Computed values

## zircon-type hafnium orthosilicate, vanadium atom occupying a hafnium lattice site, charge -2, spin 3/2, about C2v symmetry, nucleus: Hf with 8 O at 2.06 to 2.31 Å, 3.44 Å from the atom with the most spin, mean of 2 alike
PBEsol on HSE06 geometries results
remark: hardly checked against measurements for such a metal; the isotropic part lacks core polarization
isotropic component of the ¹⁷⁷Hf hyperfine tensor: 2.68 MHz
¹⁷⁷Hf anisotropic hyperfine parameter b (A∥ = a + 2b): 0.12 MHz

## the reaction RuOF4* → RuF4* + O* on Ru(0001) precovered with 4.9 C2H5 per nm², 1.02 nm² cell
harmonic transition-state theory on r2SCAN+rVV10//rev-vdW-DF2 results
remark: the same calculation in rev-vdW-DF2 missed its lab check on clean surfaces' barriers; the layer has a lower arrangement that the search missed; the saddle has no imaginary mode on a rigid slab; the search may have missed a lower arrangement of the layer; any barrier to entering the layer is left out; may be too fast, as any rise to the separated fragments isn't counted
log₁₀ of the reaction probability per gas-surface collision at 300 °C, without blocking by the layer: 0.0

## amorphous ternary oxide containing indium and zinc in a mole ratio of 1 to 1, O atom (bonded to 3 In and 1 Zn; 2.89 Å from the defect) at an O vacancy (charge +2; the missing O was bonded to 2 In and 2 Zn; nearest metals In at 2.1 Å, In at 2.2 Å, Zn at 2.4 Å, Zn at 2.7 Å and Zn at 3.3 Å)
r2SCAN results
remark: not checked against measurements; a learned potential made the glass; without the cell's charged background, about 0.2 eV higher per unit of positive charge; with the core hole its sign may differ
initial-state O 1s core-level shift (CLS) from the mean O binding energy in the defect-free film: -0.04 eV
O 1s binding energy shift without final-state effects, relative to the same atom in the absence of the defect: 0.31 eV

## cluster of 5 aluminum atoms on a silanized, (101)-oriented α-cristobalite SiO2 substrate with 2.4 trimethylsilyloxy and 2.4 OH groups per square nanometre, unreacted adsorbed state
PBEsol results
remark: the same calculation in r2SCAN+rVV10 missed its lab check; may include a change of the surface itself; an atom lies within the surface; rests on an intact structure that is metastable against reacting with the surface; the flat form isn't level
energy of the heaped or upright form relative to the flat-lying form: -0.29 eV